Simulation summary

## 4H-SiC (P63mc), interstitial H next to interstitial N, 4H polytype, charge +1, spin 1/2, about Cs symmetry, nucleus: Si with 1 N at 1.75 Å and 3 C at 1.84 to 1.88 Å, 1.75 Å from the atom with the most spin
PBEsol on HSE06 geometries results
remark: the isotropic part lacks core polarization
isotropic HFCC of ²⁹Si: 11.0 MHz
anisotropic ²⁹Si hyperfine constant b (A∥ = a + 2b): 0.30 MHz